Calculations on V₂IrO₆ in P321 with DFT-r2SCAN yield a net spin moment of 0.1 μ_B/atom.
Calculations on ScAs3Se6 in Pmn21 with r2SCAN+rVV10 yield a net spin moment of 0.0 μ_B/atom.
Calculations on GaMoLa in Pmmn with DFT-r2SCAN (remark: the magnetic order is undecided) yield a net spin moment of 0.0 μ_B/atom.
Calculations on AlHfBa in Pnma with DFT-r2SCAN yield a net spin moment of 0.3 μ_B/atom.
Calculations on Sr9Ni2Pd19 in P-3m1 with DFT-r2SCAN (remark: the magnetic order is undecided) yield a net spin moment of 0.1 μ_B/atom.
With DFT-r2SCAN, we obtain for Sc₂CuO₄ in I4₁/amd (remark: the magnetic order is undecided) a net spin moment of 0.0 μ_B/atom.
Calculations on Ga₂RhV in P3̄m1 with DFT-r2SCAN yield a net spin moment of 0.0 μ_B/atom.
Calculations on WInO₃ in Pn3̄ with DFT-r2SCAN yield a net spin moment of 0.0 μ_B/atom.